Nb2W2CN2 [Imm2], on the lattice of Nb2Cr2CN2 by DFT-r2SCAN => average nearest-neighbor distance ⟨dNN⟩ 2.110 Å, first-shell ⟨d⟩ at the W site 2.149 Å
Co3Ni2AgIn2 [R3m], keeping the Pd3Ni2AgIn2 lattice by DFT-r2SCAN => average nearest-neighbor distance ⟨dNN⟩ 2.589 Å, average Co-site bond length (8 nearest neighbors) 2.686 Å
2H-vanadium(IV) telluride, keeping the TaTe2 lattice by r2SCAN+D3(BJ) => average nearest-neighbor distance ⟨dNN⟩ 2.728 Å, average V-site bond length (6 nearest neighbors) 2.728 Å
GeSc2HfO6 [P-6m2], keeping the CdSc2HfO6 lattice by DFT-r2SCAN => average nearest-neighbor distance ⟨dNN⟩ 2.086 Å, average Ge-site bond length (3 nearest neighbors) 2.023 Å
NiB2O4 [C2/c], spins 90° spiral by DFT-PBEsol => average nearest-neighbor distance ⟨dNN⟩ 1.546 Å
NaBa3Ta2O9 [P-3m1], shear strain of +1.8% between the [1-100] and [11-20] directions by DFT-r2SCAN => average nearest-neighbor distance ⟨dNN⟩ 2.168 Å, min. Na–1NN distance 2.253 Å, largest Na–ligand distance in the first coordination shell 2.289 Å
Ru3AlCo3 [R3m], -3.6% uniaxial strain along [0001], other dimensions held by DFT-PBEsol (remark: not the ground state) => average nearest-neighbor distance ⟨dNN⟩ 2.460 Å, min. Al–1NN distance 2.545 Å, largest Al–ligand distance in the first coordination shell 2.631 Å
Nb2AlC [P6_3/mmc], keeping the Zr2AlC lattice by DFT-r2SCAN => average nearest-neighbor distance ⟨dNN⟩ 2.472 Å, average Nb-site bond length (3 nearest neighbors) 2.260 Å
Mn2Ir5Rh5 [Pmmm], +4.5% shear strain between [010] and [100] by DFT-PBEsol => average nearest-neighbor distance ⟨dNN⟩ 2.615 Å, min. Mn–1NN distance 2.615 Å, largest Mn–ligand distance in the first coordination shell 2.735 Å
Hf2Ir2Co2InPb [P-4m2], on the lattice of Hf2Ir2Co2InGa by DFT-r2SCAN => average nearest-neighbor distance ⟨dNN⟩ 2.685 Å, average Pb-site bond length (14 nearest neighbors) 2.914 Å
C8H8BrNO2 [P2_1], shear strain of +6.75% between the [100] and [010] directions by r2SCAN+D3(BJ) => average nearest-neighbor distance ⟨dNN⟩ 1.185 Å, min. O–1NN distance 1.227 Å, largest O–ligand distance in the first coordination shell 1.437 Å
Ca2TiSnO6 [Fm-3m], keeping the Pb2TiSnO6 lattice by DFT-r2SCAN => average nearest-neighbor distance ⟨dNN⟩ 2.146 Å, average Ca-site bond length (12 nearest neighbors) 2.836 Å
Mg2Pb2P3As [C2], keeping the Mg2Sn2P3As lattice by DFT-HSE06 => average nearest-neighbor distance ⟨dNN⟩ 2.525 Å, average Pb-site bond length (4 nearest neighbors) 2.588 Å
ZnCdHg3S2Te3 [Pm], +1% biaxial strain in the (001) plane, other dimensions held by DFT-r2SCAN => average nearest-neighbor distance ⟨dNN⟩ 2.628 Å, min. S–1NN distance 2.327 Å, largest S–ligand distance in the first coordination shell 2.748 Å
Tl2LiTiCl6 [P-3m1], keeping the K2LiTiCl6 lattice by DFT-HSE06 => average nearest-neighbor distance ⟨dNN⟩ 2.618 Å, average Tl-site bond length (9 nearest neighbors) 3.475 Å
AgAl4 [R-3m], -3.6% [1-100] uniaxial strain, lateral dimensions fixed by DFT-r2SCAN => average nearest-neighbor distance ⟨dNN⟩ 2.778 Å, min. Ag–1NN distance 2.780 Å, largest Ag–ligand distance in the first coordination shell 2.864 Å
Mg2CdZnTe4 [I-42m], (001) biaxial strain, ε∥ = +2%, ε⊥ = 0 by DFT-HSE06 => average nearest-neighbor distance ⟨dNN⟩ 2.763 Å, min. Te–1NN distance 2.714 Å, largest Te–ligand distance in the first coordination shell 2.867 Å
zincblende mercury(II) selenide [F-43m], keeping the CdSe lattice by DFT-PBEsol => average nearest-neighbor distance ⟨dNN⟩ 2.637 Å, average Hg-site bond length (4 nearest neighbors) 2.637 Å
ZnZr4In5 [P4/mmm], keeping the MgZr4In5 lattice by DFT-r2SCAN => average nearest-neighbor distance ⟨dNN⟩ 3.119 Å, average Zn-site bond length (12 nearest neighbors) 3.078 Å
CoAgRu6 [P2/m], on the lattice of CoAgCu6 by DFT-r2SCAN => average nearest-neighbor distance ⟨dNN⟩ 2.550 Å, average Ru-site bond length (12 nearest neighbors) 2.588 Å
In5C3N [P6_3mc], (10-10) biaxial strain, ε∥ = +1.5%, ε⊥ = 0 by DFT-r2SCAN => average nearest-neighbor distance ⟨dNN⟩ 2.214 Å, min. In–1NN distance 2.154 Å, largest In–ligand distance in the first coordination shell 2.511 Å
BaCaSnO4 [Cmc2_1], keeping the BaSrSnO4 lattice by DFT-HSE06 => average nearest-neighbor distance ⟨dNN⟩ 2.184 Å, average Ca-site bond length (8 nearest neighbors) 2.741 Å
Mg2ZnCoF8 [P-1], shear strain of +2.25% between the [100] and [001] directions by DFT-r2SCAN => average nearest-neighbor distance ⟨dNN⟩ 1.983 Å, min. Co–1NN distance 1.984 Å, largest Co–ligand distance in the first coordination shell 2.066 Å
Ti6PdSe2 [P-62m], keeping the Zr6PdSe2 lattice by DFT-r2SCAN => average nearest-neighbor distance ⟨dNN⟩ 2.788 Å, first-shell ⟨d⟩ at the Ti site 3.098 Å